First-principles data

1. (101) surface of α-cristobalite SiO$_2$ with a single-silanol density of 4.9 nm⁻², O atom (in C13H17O4Zr; bonded to 2 O) of the adsorbed product of the step O-Zr(MeCp)2(OMe)* + O3 → O-Zr(MeCp)(OMe)(MeCpO3)* (earlier: Zr(MeCp)2Me(OMe) binds at O-H and loses Me as CH4), surface coverage 0.61 nm⁻²: r2SCAN on r2SCAN+rVV10 geometries (remark: the product may have lower forms) atoms-in-molecules (AIM) charge on O in the ground state -0.06 e
2. amorphous 3:1:2 indium-gallium-zinc oxide, O atom (bonded to 1 In, 1 Ga and 1 Zn; 3.09 Å from the defect) at an O vacancy holding two H (charge 0; as two H on metals; the missing O was bonded to 2 In, 1 Ga and 1 Zn; nearest metals In at 2.0 Å, In at 2.2 Å, Ga at 2.3 Å, Zn at 2.8 Å and Ga at 3.3 Å): r2SCAN (remark: such values missed their lab check; a learned potential made the glass; includes a lasting rearrangement of the glass) NQCC C_Q for ¹⁷O 5.52 MHz, quadrupolar asymmetry 0.25
3. amorphous Al$_2$O$_3$ bearing 7.2 fluorine atoms per square nanometer, Si atom (bonded to 2 H and 2 I) of intact adsorbed SiH2I2, surface coverage 0.90 nm⁻²: HSE06 ΔSCF on r2SCAN+rVV10 geometries (remark: its lab check passed, but had no case like this; one small patch, and a learned potential made the glass; the surface is metastable, as it has a lower form) binding energy E$_b$ of the silicon 2p3/2 level with respect to the vacuum level of the surface without adsorbates (calibrated to one measured line) 108.19 eV
4. cyclo-C(CO)CHCHCHCH adsorbed on Rh(100): r2SCAN+rVV10//rev-vdW-DF2 (remark: the same calculation in rev-vdW-DF2 missed its lab check) adsorption energy E$_{ads}$ (negative = bound) -4.42 eV, energy of formation from H$_2$O(g), CH$_4$(g) and H$_2$(g) 5.92 eV
5. short-circuited Ru(0001)/HfO$_2$(111)/Ru(0001) capacitor with a polar Pca2_1 film, 6 cation planes thick, hcp Ru strained to fit the film, abrupt single-domain model, polarization counted from cubic fluorite, with 1/2 O added for each outermost cation at its top interface, polarized toward the top interface: r2SCAN+rVV10 (remark: not checked against measurements; includes any change in the interface's reconstruction) relative formation energy ΔE$_f$ (stoichiometric interface as zero, O$_2$ reservoir at 0 K, uncorrected) -3.37 eV per O added
6. single Sc atom on unsupported 1H-phase MoSe$_2$ monolayer with a Mo vacancy and three of the Se atoms bonded to it also missing, cut from the upper face, adsorbed from above, 77-atom sheet supercell: r2SCAN+rVV10 highest occupied eigenvalue aligned to the electrostatic vacuum potential on the atom's side -5.30 eV, ε$_{LUMO}$ relative to E$_{vac}$ on the atom's side -4.91 eV
7. a shorted capacitor of polar (Pca21) ZrO2 (001) between W(110) electrodes, 8 cation planes thick, bcc W strained to fit the film, abrupt single-domain model, polarization counted from cubic fluorite, with 1/2 O added and 1/2 H added for each outermost cation at its top interface, polarized toward the top interface, planes counted from the interface that the polarization points away from: r2SCAN+rVV10 (remark: not checked against measurements) Bader charge averaged over the cations in cation plane 1 2.45 e, Bader charge averaged over the cations in cation plane 2 2.68 e, Bader charge averaged over the cations in cation plane 3 2.68 e, Bader charge averaged over the cations in cation plane 4 2.68 e, Bader charge averaged over the cations in cation plane 5 2.68 e, Bader charge averaged over the cations in cation plane 6 2.68 e
8. Cl-covered In$_{0.5}$Ga$_{0.5}$As(110) at a coverage of 12.3 Cl atoms/nm², starting from the clean surface, removal of one surface atom as GaCl3(g), 1.46 nm² surface cell: HSE06//r2SCAN+rVV10 (remark: not checked against measurements; a rebuilt layer, which a real surface needn't reach; an upper bound; the alloy is an ordered stand-in) minimum removal energy over the sites sampled, any ligands coming from the surface 0.62 eV